When N₂O/Rh(111), clean surface (not dissociated, surface concentration 1.01E14 cm-2) is calculated with r2SCAN+rVV10 (remark: at best metastable, as a reacted form is lower in r2SCAN+rVV10), the shortest bond from adsorbate N to surface Rh is 1.96 Å, the largest change in N-N bond length on adsorption is 0.221 Å and the largest change in N-O bond length on adsorption is 0.026 Å.